Simulation summary

| formula | system | functional | remark | result |
|---|---|---|---|---|
| InGaZnO4 (amorphous, low density, 5.53 g/cm³) | O atom (bonded to 2 Ga and 2 Zn at 1.88 to 2.23 Å), quenched structure 2, no defects | r²SCAN with semicore states | such values missed their lab check; a learned potential made the glass | quadrupole coupling C_Q of ¹⁷O 3.97 MHz |
| amorphous In-Ga-Zn oxide (In:Ga:Zn = 2:1:1) | O atom (bonded to 2 In, 1 Ga and 1 Zn; 3.22 Å from the defect) at interstitial H (charge -1; as H on metal; nearest metals Zn at 1.7 Å, In at 2.0 Å, Ga at 2.7 Å, In at 3.2 Å and In at 3.3 Å) | r²SCAN | such values missed their lab check; a learned potential made the glass; usually not the lowest form at this charge | quadrupole coupling C_Q of ¹⁷O -3.85 MHz; field-gradient asymmetry η 0.27 |
| amorphous phase of In-Ga-Zn-O with 2:2:1 cation stoichiometry | O atom (bonded to 1 In and 2 Ga; 2.90 Å from the defect) at interstitial H (charge +1; as a hydroxyl; nearest metals Ga at 2.4 Å, Zn at 2.6 Å, In at 2.7 Å, Ga at 2.8 Å and In at 2.9 Å) | LAK on r²SCAN geometries | such values missed their lab check; a learned potential made the glass | quadrupole coupling C_Q of ¹⁷O 4.95 MHz |
| amorphous phase of In-Ga-Zn-O with 4:1:1 cation stoichiometry | O atom (bonded to 2 In, 1 Ga and 1 Zn; 3.23 Å from the defect) at an O vacancy (charge 0; the missing O was bonded to 1 In and 2 Ga; nearest metals Ga at 1.4 Å, In at 1.9 Å, Ga at 2.0 Å, In at 3.5 Å and In at 3.6 Å) | HSE06 on r²SCAN geometries | such values missed their lab check; a learned potential made the glass | quadrupole coupling C_Q of ¹⁷O -3.56 MHz |
| amorphous phase of In-Ga-Zn-O with 2:1:2 cation stoichiometry | O atom (bonded to 2 In, 1 Ga and 1 Zn at 2.00 to 2.18 Å), quenched structure 4, no defects | HSE06 on r²SCAN geometries | such values missed their lab check; a learned potential made the glass | quadrupole coupling C_Q of ¹⁷O 2.96 MHz |
| amorphous In-Ga-Zn oxide (In:Ga:Zn = 10:1:1) | O atom (bonded to 2 In and 1 Ga; 2.82 Å from the defect) at an O vacancy holding one H (charge +1; as H on metal; the missing O was bonded to 3 In; nearest metals In at 1.9 Å, In at 2.2 Å, In at 2.8 Å, In at 3.3 Å and In at 3.6 Å) | r²SCAN | such values missed their lab check; a learned potential made the glass | quadrupole coupling C_Q of ¹⁷O 5.14 MHz; field-gradient asymmetry η 0.44 |
| amorphous phase of In-Ga-Zn-O with 1:3:2 cation stoichiometry | O atom (bonded to 2 In and 2 Ga; 3.36 Å from the defect) at an O vacancy (charge +2; the missing O was bonded to 3 Ga; nearest metals Ga at 1.9 Å, Ga at 1.9 Å, Ga at 2.4 Å, Zn at 2.7 Å and Zn at 3.1 Å) | r²SCAN | such values missed their lab check; a learned potential made the glass | quadrupole coupling C_Q of ¹⁷O 2.40 MHz; field-gradient asymmetry η 0.28 |
| Ga2O3 in the amorphous state | O atom (bonded to 3 Ga; 2.32 Å from the defect) at interstitial H (charge +1; as a hydroxyl; nearest metals Ga at 2.4 Å, Ga at 2.6 Å, Ga at 2.6 Å, Ga at 3.1 Å and Ga at 3.4 Å) | LAK on r²SCAN geometries | such values missed their lab check; a learned potential made the glass; includes a lasting rearrangement of the glass | quadrupole coupling C_Q of ¹⁷O 5.41 MHz |
| amorphous In-Ga oxide (In:Ga = 3:1) | O atom (bonded to 4 In; 2.90 Å from the defect) at interstitial H (charge -1; as H on metal; nearest metals Ga at 1.5 Å, In at 2.3 Å, In at 2.5 Å, In at 3.3 Å and Ga at 3.4 Å) | HSE06 on r²SCAN geometries | such values missed their lab check; a learned potential made the glass; usually not the lowest form at this charge; includes a lasting rearrangement of the glass | quadrupole coupling C_Q of ¹⁷O 1.91 MHz |
| amorphous phase of In-Ga-Zn-O with 1:3:6 cation stoichiometry | O atom (bonded to 2 In and 2 Zn; 3.22 Å from the defect) at an O vacancy holding one H (charge -1; as H on metal; the missing O was bonded to 2 In, 1 Ga and 1 Zn; nearest metals In at 2.0 Å, Zn at 2.0 Å, Ga at 2.5 Å, In at 2.6 Å and Zn at 3.1 Å) | HSE06 on r²SCAN geometries | such values missed their lab check; a learned potential made the glass; the structure isn't a minimum in HSE06; metals trap two of the electrons, and in HSE06 such forms are almost never as stable as charge +1; includes a lasting rearrangement of the glass | quadrupole coupling C_Q of ¹⁷O -0.74 MHz |
| amorphous phase of In-Ga-Zn-O with 4:2:3 cation stoichiometry | O atom (bonded to 3 In and 1 Zn; 3.09 Å from the defect) at interstitial H (charge -1; as H on metal; nearest metals Zn at 1.6 Å, In at 2.1 Å, In at 2.9 Å, In at 3.0 Å and In at 3.1 Å) | HSE06 on r²SCAN geometries | such values missed their lab check; a learned potential made the glass; usually not the lowest form at this charge | quadrupole coupling C_Q of ¹⁷O -1.87 MHz |
| amorphous phase of In-Ga-Zn-O with 3:2:1 cation stoichiometry | O atom (bonded to 2 In and 1 Ga at 1.81 to 2.28 Å), quenched structure 2, no defects | HSE06 on r²SCAN geometries | such values missed their lab check; a learned potential made the glass | quadrupole coupling C_Q of ¹⁷O 5.29 MHz |
| amorphous phase of In-Ga-Zn-O with 1:1:2 cation stoichiometry | O atom (bonded to 2 In, 1 Ga and 1 Zn at 1.88 to 2.44 Å), quenched structure 5, no defects | HSE06 on r²SCAN geometries | such values missed their lab check; a learned potential made the glass | quadrupole coupling C_Q of ¹⁷O -3.36 MHz |
| amorphous phase of In-Ga-Zn-O with 3:1:1 cation stoichiometry | O atom (bonded to 2 In and 1 Zn; 2.76 Å from the defect) at an O vacancy (charge 0; the missing O was bonded to 2 In and 2 Zn; nearest metals In at 1.8 Å, Zn at 2.0 Å, Zn at 2.1 Å, In at 2.4 Å and Zn at 3.2 Å) | r²SCAN | such values missed their lab check; a learned potential made the glass | quadrupole coupling C_Q of ¹⁷O -3.19 MHz; field-gradient asymmetry η 0.51 |
| amorphous phase of In-Ga-Zn-O with 2:3:1 cation stoichiometry | O atom (neighbours Ga at 1.86 Å (which has 3 O), Zn at 1.89 Å (3 O), In at 2.11 Å (5 O); 2.09 Å from the defect) at an O vacancy holding one H (charge +1; as H on metal; the missing O was bonded to 2 In, 1 Ga and 1 Zn; nearest metals Ga at 1.8 Å, In at 2.1 Å, Zn at 2.5 Å, In at 2.5 Å and In at 3.6 Å) | r²SCAN | such values missed their lab check; a learned potential made the glass | quadrupole coupling C_Q of ¹⁷O 5.15 MHz; field-gradient asymmetry η 0.23 |
| amorphous phase of In-Ga-Zn-O with 1:2:1 cation stoichiometry | O atom (bonded to 1 In, 1 Ga and 2 Zn at 1.98 to 2.42 Å), quenched structure 3, no defects | LAK on r²SCAN geometries | such values missed their lab check; a learned potential made the glass | quadrupole coupling C_Q of ¹⁷O -2.60 MHz |